DFT results

(111̄) Zn₂Si₂As₃P surface in C2, #5, ZnSiAsP-terminated, with SiAs beneath, from the bulk band edges by r2SCAN => E_vac − E_CBM 3.88 eV
MoO(HSO4)(SO4) in P21/c, (100) surface, ending in O over O and S, from the bulk band edges by HSE06 => E_vac − E_CBM 5.40 eV
(001) Ba₂ZnO₂F₂ surface in I4/mmm, #139, F-terminated, with Ba beneath, from the bulk band edges by r2SCAN => E_vac − E_CBM 0.27 eV
Cs3Y2Br9 in R-3c, (10-11) surface, ending in Br (out of CsBr2) over Br, CsBr (out of CsBr2) and Y, from the bulk band edges by HSE06 => E_vac − E_CBM 2.61 eV
(101̄0) Ca₃Ga₃SbSi₂O₁₄ surface in P321, #150, O-terminated, with Ca beneath, from the bulk band edges by r2SCAN => E_vac − E_CBM 3.68 eV
CuZn2AlSe4 in I-42m, (110) surface, ending in Zn2Se2 over CuAlSe2, from the bulk band edges by r2SCAN => E_vac − E_CBM 3.98 eV
(101) AgCd₂AlSe₄ surface in I4̄2m, #121, terminated by a half layer of Ag, with Se beneath, from the bulk band edges by HSE06 => E_vac − E_CBM 4.42 eV
(001) Ba₂ZnSi₂O₇ surface in C2/c, #15, terminated by a half layer of ZnO, with O beneath, from the bulk band edges by r2SCAN => E_vac − E_CBM 2.17 eV
HgC4N3H5Cl2 in P21/m, (011) surface, ending in H (out of NH2) over HCl (out of HCl2), 2 C (out of C3N), HgCNH (out of HgC2N2H2), CN (out of C3N), 2 Cl (out of HCl2), NH (out of NH2) and H, from the bulk band edges by HSE06 => E_vac − E_CBM 2.64 eV
(110) Ba₂Sc₂O₅ surface in C2/c, #15, terminated by a half layer of O, with O and Ba beneath, from the bulk band edges by r2SCAN => E_vac − E_CBM 1.15 eV
(110) Ba₂TaMoO₆ surface in Fm3̄m, #225, terminated by 2 O, with Ba₂TaMoO₂ beneath, from the bulk band edges by r²SCAN+U => E_vac − E_CBM 2.94 eV
(010) Eu₂W₃O₁₂ surface in C2/c, #15, terminated by 4 O, with 2 O beneath, from the bulk band edges by HSE06 => E_vac − E_CBM 5.53 eV
Cu2MgO3 in Pmmn, (100) surface, ending in Cu2MgO3 over Cu2MgO3, from the bulk band edges by r2SCAN => E_vac − E_CBM 3.75 eV
(011̄2) BaCa₂V₂O₈ surface in R3̄, #148, O-terminated, with Ca, O and V beneath, from the bulk band edges by HSE06 => E_vac − E_CBM 2.01 eV
(101) Ba₃SiO₅ surface in I4/mcm, #140, terminated by a half layer of O, with O and Ba beneath, from the bulk band edges by r2SCAN => E_vac − E_CBM 0.36 eV
Ba2InNbO6 in Fm-3m, (110) surface, ending in 2 O over Ba2InNbO2, from the bulk band edges by HSE06 => E_vac − E_CBM 1.88 eV